Within r2SCAN meta-GGA, BaSrCu2Si4 in C2/m (2 + 2 superlattice) is found to have an average distance from Ba to its 15 nearest neighbors of 3.353 angstrom and an average distance from Sr to its 15 nearest neighbors of 3.327 angstrom. L12 Ni3Ge in Pm-3m was studied in r2SCAN meta-GGA, where its formation energy from the elements equals -0.3 eV atom⁻¹. As measured, it has a formation enthalpy of -117 kJ/mol, or -0.303 eV/atom. Within DFT (PBEsol), U2CuNiP4 in P-4m2 (1 + 1 superlattice) is found to have a mass per unit volume of 9.627 g/cm³, a ⟨d_NN⟩ of 2.525 angstrom, a cell parameter a of 3.699 angstrom, a unit cell dimension c of 9.105 angstrom, an average distance from Ni to its 4 nearest neighbors of 2.343 angstrom and an average distance from Cu to its 4 nearest neighbors of 2.343 angstrom. RhCo4 in I4/m was studied in MACE-MPA-0 (machine-learned potential), where its V/N equals 12 Å^3/atom. Within HSE06 hybrid DFT, InAu2Sb in Amm2 is found to have a density of states N(E) averaged over approximately E_F ± 0.4 eV of 0.335 states/eV per atom. Within SCAN, Y4PdAuPb2 in Pm (1 + 1 superlattice) (remark: doubtful: it includes the strain energy of another functional's geometry) is found to have a formation energy from the elements of -1.0 eV atom⁻¹. ScNi4Zn in F-43m was studied in HSE06 hybrid DFT, where its theoretical band gap equals 0.0 eV. RhBiS in P2_13 was studied in r2SCAN meta-GGA, where its directionally averaged hole effective mass (harmonic mean) equals 0.385 m_e.